Ge5Si2C (Cmm2, No. 35), neutral Cu interstitial defect (Cu_i), 32 atoms per supercell by LDA -> density of states within about 0.4 eV of the Fermi level 0.213 states/eV per atom